r2SCAN+rVV10 gives monoclinic Cs₃La₂DyS₆ in C2/m an electron effective mass mn* (density of states) of 1.2 m_0, an effective density of states in the conduction band at 300 K of 3.5e+19 cm⁻³, an energy separation to the next conduction band of 0.43 eV, a hole effective mass of 1.5 m_0, a hole DOS effective mass of 2.9 m_0 and a NV (300 K) of 1.3e+20 cm⁻³. r²SCAN predicts that orthorhombic Na₂CuAlP₂ in Ibam has a conduction-band effective mass of 0.69 m_0. r²SCAN gives triclinic Cs₂Mg(H₂P₂O₇)₂·2H₂O in P1̄ a number of 2p electrons per oxygen atom in filled states of 5.1 and a DOS-weighted average of E − E_VBM over occupied O 2p states of -2.75 eV. r2SCAN+rVV10 predicts that IrBi3 in Im-3 has an Ir 5d projected DOS at the Fermi level (states/eV per Ir atom) of 0.022, a Bi 6s projected DOS at the Fermi level (states/eV per Bi atom) of 0.002 and a Bi 6p projected DOS at the Fermi level (states/eV per Bi atom) of 0.046.